First-principles data

[rev-vdW-DF2] LaZn3 (No. 59): theoretical bandgap energy = 0.00 eV
[TPSS] IrAsTe (P213) (remark: doubtful: it includes the strain energy of another functional's geometry): formation energy per atom = -0.39 eV/atom